| compound | symmetry | system | method | remark | result |
|---|---|---|---|---|---|
| the reaction Rh(EtCp)(chd)* → Rh(EtCp)* + chd* on Rh(111) precovered with 7.6 O per nm² | - | 1.57 nm² cell, chd: 1,3-cyclohexadiene | RPBE//rev-vdW-DF2 | the layer has a lower arrangement that the search missed; counts from the reactant's rearranged layer; the top may be too high, as its layer is in a higher form than the reactant's; the search may have missed a lower arrangement of the layer; any barrier to entering the layer is left out; DFT didn't follow the whole path | transition-state level on the energy profile, with the gas-phase reactant as zero 1.60 eV |
| indium zinc oxide (amorphous, 2 In per 1 Zn) | - | O atom (bonded to 2 In and 2 Zn at 1.89 to 2.32 Å), defect-free, quenched sample 7 | r2SCAN with semicore states | such values missed their lab check; a learned potential made the glass | NQCC C_Q for ¹⁷O 2.67 MHz |
| H/Si(100)-(2×1) at 1 ML coverage (one H on each dimerized Si) | - | band of the C-C stretch of CH bonded to two C (mixed with the bend of CH bonded to two C; the 3rd highest in wavenumber of 4 such; one mode per cell) at the reacting site after the step Si-H* + SiPh(OMe)3 → Si-SiPh(OMe)2* + MeOH, 1.2 nm² cell | r2SCAN+rVV10 | not checked against measurements; the product may have lower forms | IR intensity per cell with the field normal to the surface 0.3 km/mol |
| amorphous In-Zn oxide (In:Zn = 1:2) | - | O atom (bonded to 2 In and 2 Zn at 1.95 to 2.16 Å), defect-free, quenched sample 5 | LAK on r2SCAN geometries | such values missed their lab check; a learned potential made the glass | NQCC C_Q for ¹⁷O 2.19 MHz |
| α-quartz silicon dioxide | P3₂21, no. 154 | nitrogen dopant on an oxygen site paired with a fluorine interstitial, net spin 1 μB at charge -1 and 0 μB at charge -2 | r²SCAN | it has rearranged away from the named sites; the pair isn't bound at some charges; one vibration describes it poorly; such values missed their lab check | electron–phonon coupling strength (Huang–Rhys factor) in charge state -1, from the geometry of charge state -2 51; ħω_eff, charge state q = -1, along the -1/-2 configuration coordinate 26 meV; electron–phonon coupling strength (Huang–Rhys factor) in charge state -2, from the geometry of charge state -1 70; ħω_eff, charge state q = -2, along the -1/-2 configuration coordinate 30 meV; luminescence band width at 0 K for capture of a hole by the defect with charge -2 0.48 eV |
| bare Mo(110) | - | Cl atom (bonded to 3 Mo of the surface; one of 4 alike) of reacted GeCl4 (split into Ge (on Mo) and 4 × Cl (on Mo)), coverage 0.89 per nm² | PBEsol ΔSCF on r2SCAN+rVV10 geometries | not checked against measurements; other products may be lower | Cl 2p3/2 binding energy shift relative to Cl bonded to Ge in gas-phase GeCl₄ (work function of the adsorbate-free surface added) -2.40 eV |
| monoclinic hafnium dioxide | P2₁/c, no. 14 | calcium dopant on a hafnium site paired with a fluorine dopant on an oxygen site, charge 0, spin 1/2, on the O site with 3 Hf at a mean 2.08 Å, about C1 symmetry, nucleus: O with 1 O at 2.13 Å and 4 Hf at 2.21 to 2.34 Å, 2.13 Å from the atom with the most spin | PBEsol on HSE06 geometries | this charge is never the stable one | isotropic ¹⁷O HFCC -49.6 MHz; axial component of the ¹⁷O hyperfine tensor, (A∥ − A_iso)/2 -54.3 MHz; nuclear quadrupole coupling constant of ¹⁷O -5.27 MHz; Voronoi spin population of the atom 0.346 electrons |
| ZnInGaO4 | R3m | Ce on Zn's site, ordered model, charge +2, no free-carrier scattering, 1e20 defects/cm³, averaged over directions | PBEsol (partly with r2SCAN force constants) + T-matrix and Boltzmann transport | the same calculation in r2SCAN missed its lab check on dopants that give free carriers; the defect's scattering is probably a little low; the real, disordered material conducts heat much less well; probably a little high, from the phonon mesh | relative decrease in lattice thermal conductivity κ_L at room temperature 40 %; increase in thermal resistivity at room temperature 30 m K/kW |